Computed values

Calculations on Sr12Si3GeO4 in Pm (-1.5% uniaxial strain along [001]) with PET-OMat-S (machine-learned potential) yield an E_strain of 1.257 meV per atom and a uniaxial tensile stress (negative in compression) of -1.044 GPa. With PET-OMat-S (machine-learned potential), we obtain for rhombohedral CoLaO3 in R-3c (ε_biax = +1% in the (0001) plane) an E_strain of 1.376 meV per atom and an average in-plane stress (tensile positive) of 1.887 GPa. With SevenNet-l3i5 (machine-learned potential), we obtain for cubic ZnNi4U in F-43m (ε_biax = +2.4% in the (001) plane) an E_strain of 6.985 meV per atom and an average in-plane stress (tensile positive) of 3.368 GPa. With PET-OMat-S (machine-learned potential), we obtain for B11 AuTi (ε_biax = +1% in the (001) plane) an E_strain of 1.885 meV per atom and an average in-plane stress (tensile positive) of 1.762 GPa. Calculations on tetragonal GaHg2AgTe4 in I-42m (ε_biax = -1.5% in the (001) plane) with r2SCAN meta-GGA yield an E_strain of 2.025 meV per atom and an average in-plane stress (tensile positive) of -0.659 GPa. Calculations on tetragonal InPt6Co in P4/mmm (ε_biax = +1% in the (001) plane) with MACE-MPA-0 (machine-learned potential) (remark: not the ground state) yield an E_strain of 1.938 meV per atom and an average in-plane stress (tensile positive) of 1.934 GPa. Calculations on zircon-type YbAsO4 (ε_[001] = -3%, uniaxial) with MACE-MPA-0 (machine-learned potential) yield an E_strain of 6.500 meV per atom and a uniaxial tensile stress (negative in compression) of -4.825 GPa. With DFT (PBEsol), we obtain for orthorhombic Ag2BaSiO3Se in Cmm2 (ε_biax = -1% in the (100) plane) an E_strain of 0.969 meV per atom and an average in-plane stress (tensile positive) of -0.897 GPa.